According to PBE, a (110)-oriented FeCoB surface (space group Fmmm, #69) (3.6 Å slab) has a near-Fermi-level density of states (DOS, window half-width ≈ 0.2 eV) of 0.803 states/eV per atom, a spin polarization near the Fermi level of -46.22 % and a largest single-site spin moment (m$_{max}$) of 2.566 μB.

According to LDA, the (010) surface of Ta2NbCN2 (space group Amm2) (4.6 Å film) has an electron work function of 4.6 eV.

At the PBE+D3(BJ) level, an atomically thin sheet of BO$_{2}$N (space group Pmm2, #25) (2 monolayers) shows a mean nearest-neighbour distance of 1.442 Å, a thickness between the outermost atoms of 8.186 Å and an average interlayer spacing of 5.559 Å.

According to WC, a neutral N vacancy (site 4 of 4) in Ti3Nb2CN4 (space group Cm) (30-atom cell, from the pure elements) (remark: doubtful: it includes the strain energy of another functional's geometry) has a formation enthalpy of 3.0 eV.

According to PBEsol, KCrAs$_{2}$S$_{7}$ (space group C2, #5) has a largest single-site spin moment (m$_{max}$) of 2.679 μB.

At the r2SCAN level, an atomically thin sheet of MoSeTe (space group Cm, #8) (2 monolayers) (remark: doubtful) shows an ionization potential (IP) of 5.0 eV.

According to PET-OMat-S (machine-learned potential), a neutral interstitial H atom in Pd (27-site supercell, all Δμ = 0 relative to the elemental phases) has a formation enthalpy of -0.1 eV.

According to r2SCAN, an atomically thin sheet of MoSeS (space group C2/m, #12) (number of layers: 1) has a theoretical minimum direct energy gap of 1.777 eV.

At the PBE level, the (100) surface of RuIr6 (space group C2/m) (4.2 Å film) shows an electron work function of 5.0 eV.

According to MACE-MPA-0 (machine-learned potential), a neutral K vacancy (site 2 of 2) in K4NaCl5 (space group Immm) (30-atom cell, from the pure elements) has a formation enthalpy of 3.4 eV.

According to r2SCAN+rVV10, a (100)-oriented Cu$_{2}$As surface (space group P4/nmm, #129) (9.4 Å slab) has a near-Fermi-level density of states (DOS, window half-width ≈ 0.2 eV) of 0.296 states/eV per atom.

At the LDA level, Cs$_{3}$Bi$_{2}$AsF$_{18}$ (space group P$\bar{3}$, #147) shows a formation energy of -2.5 eV per atom.

According to PBE, MgCdZnO$_{3}$ (space group P3m1, #156) has a theoretical minimum direct energy gap of 1.017 eV.

At the PBE level, a (010)-oriented CoNiGeSi surface (space group Pmn2$_{1}$, #31) (5.3 Å slab) shows a specific surface energy of 2.0 J m⁻².

According to revPBE, a (111)-oriented W surface (7.4 Å slab) (remark: doubtful: it includes the strain energy of another functional's geometry) has a specific surface energy of 3.6 J m⁻². Measurements on W (bcc, Im-3m) find a mean surface energy of 2.8 J/m².

At the PBEsol level, a neutral O vacancy (site 1 of 6) in monoclinic WO3 (space group P21/c) (32-atom cell, O-rich) shows a formation enthalpy of 4.2 eV.